Simulation summary

RuFeSi4 (space group P4/mmm) by PET-OMat-S (machine-learned potential) -> heat of formation -0.3 eV per atom